{"formula": "Ta2O5 (tantalum pentoxide)", "sg": "Cm", "case": "600 K", "xc": "r²SCAN", "cubic force at classical thermal amplitudes (% of harmonic)": 18, "% of heat-carrying phonon scattering from 4ph processes": 14, "coherence contribution to lattice thermal conductivity in percent": 50}
{"formula": "MgMnSiO4", "sg": "Pnma", "case": "at 300 K", "xc": "r²SCAN+U", "cubic force at classical thermal amplitudes (% of harmonic)": 14, "% of heat-carrying phonon scattering from 4ph processes": 6, "coherence contribution to lattice thermal conductivity in percent": 8}
{"formula": "NdTm3S6", "sg": "P2_1/m", "case": "300 K", "xc": "r²SCAN", "cubic force at classical thermal amplitudes (% of harmonic)": 17, "% of heat-carrying phonon scattering from 4ph processes": 4, "coherence contribution to lattice thermal conductivity in percent": 6}
{"formula": "post-perovskite CaPtO3", "case": "600 K", "xc": "r²SCAN", "cubic force at classical thermal amplitudes (% of harmonic)": 19, "% of heat-carrying phonon scattering from 4ph processes": 10, "coherence contribution to lattice thermal conductivity in percent": 3}
{"formula": "monoclinic CuF2", "sg": "P21/c", "case": "at 300 K", "xc": "r²SCAN", "cubic force at classical thermal amplitudes (% of harmonic)": 21, "% of heat-carrying phonon scattering from 4ph processes": 13, "coherence contribution to lattice thermal conductivity in percent": 5}
{"formula": "NiMn2O8", "sg": "P-3", "case": "300 K", "xc": "r²SCAN+U+rVV10", "cubic force at classical thermal amplitudes (% of harmonic)": 15, "% of heat-carrying phonon scattering from 4ph processes": 20, "coherence contribution to lattice thermal conductivity in percent": 8}
{"formula": "Cu2CdSnTe2Se2", "sg": "Fmm2", "case": "300 K", "xc": "r²SCAN+rVV10", "cubic force at classical thermal amplitudes (% of harmonic)": 23, "% of heat-carrying phonon scattering from 4ph processes": 19, "coherence contribution to lattice thermal conductivity in percent": 2}
{"formula": "sulvanite copper niobium selenide", "case": "600 K", "xc": "r²SCAN", "cubic force at classical thermal amplitudes (% of harmonic)": 26, "% of heat-carrying phonon scattering from 4ph processes": 19, "coherence contribution to lattice thermal conductivity in percent": 4}
{"formula": "Sr2CdUO6", "sg": "P21/c", "case": "at 300 K", "xc": "r²SCAN", "cubic force at classical thermal amplitudes (% of harmonic)": 15, "% of heat-carrying phonon scattering from 4ph processes": 13, "coherence contribution to lattice thermal conductivity in percent": 16}
{"formula": "WAl12", "sg": "Im-3", "case": "at 300 K", "xc": "r²SCAN", "cubic force at classical thermal amplitudes (% of harmonic)": 18, "% of heat-carrying phonon scattering from 4ph processes": 6, "coherence contribution to lattice thermal conductivity in percent": 7}
{"formula": "2H delafossite copper indium oxide", "case": "600 K", "xc": "r²SCAN", "cubic force at classical thermal amplitudes (% of harmonic)": 27, "% of heat-carrying phonon scattering from 4ph processes": 17, "coherence contribution to lattice thermal conductivity in percent": 2}
{"formula": "Ca3MnN3", "sg": "Cmcm", "case": "600 K", "xc": "r²SCAN", "cubic force at classical thermal amplitudes (% of harmonic)": 22, "% of heat-carrying phonon scattering from 4ph processes": 14, "coherence contribution to lattice thermal conductivity in percent": 13}
{"formula": "CsCdAuS2", "sg": "Cmme", "case": "300 K", "xc": "r²SCAN+rVV10", "cubic force at classical thermal amplitudes (% of harmonic)": 26, "% of heat-carrying phonon scattering from 4ph processes": 23, "coherence contribution to lattice thermal conductivity in percent": 13}
{"formula": "Y2MgMnO6", "sg": "P2_1/c", "case": "300 K", "xc": "r²SCAN+U", "cubic force at classical thermal amplitudes (% of harmonic)": 13, "% of heat-carrying phonon scattering from 4ph processes": 5, "coherence contribution to lattice thermal conductivity in percent": 6}
{"formula": "Si(SeO3)2", "sg": "P2_1/c", "case": "600 K", "xc": "r²SCAN", "cubic force at classical thermal amplitudes (% of harmonic)": 17, "% of heat-carrying phonon scattering from 4ph processes": 9, "coherence contribution to lattice thermal conductivity in percent": 9}
{"formula": "SrAlIO6", "sg": "P-31c", "case": "600 K", "xc": "r²SCAN", "cubic force at classical thermal amplitudes (% of harmonic)": 17, "% of heat-carrying phonon scattering from 4ph processes": 7, "coherence contribution to lattice thermal conductivity in percent": 9}